Simulation summary

At the optB88-vdW//rev-vdW-DF2 level, the reaction Ru(acac)2* + O* → Ru(acac)* + CH3C(O)2CHC(CH3)O* on Ru(0001) (acac: acetylacetonate) (remark: this method puts whole depositions too far uphill) shows a reaction energy with each species adsorbed separately of 1.25 eV.
At the r²SCAN+rVV10//rev-vdW-DF2 level, the reaction AlCl2* → AlCl* + Cl* on Mo(110) (remark: this method puts whole depositions too far uphill) shows a reaction energy with each species adsorbed separately of -0.74 eV.
According to optB88-vdW//r²SCAN+rVV10, the reaction O-H* + HfCl4 → O-HfCl3* + HCl on SiOCH model surface of methylated a-SiO₂ (2.8 Si-CH₃/nm², 1.4 OH/nm²) (surface cell area 1.45 nm²) (remark: not checked against measurements; one patch of a glass that a learned potential made; the slab may have a lower form) has a reaction energy from the separated reactants to the adsorbed products of -0.66 eV, a reaction energy including product desorption, relative to the separated reactants of -0.29 eV, a net reaction energy with reactants and products at infinite separation and the surface annealed of -0.42 eV and a product desorption energy of 0.37 eV.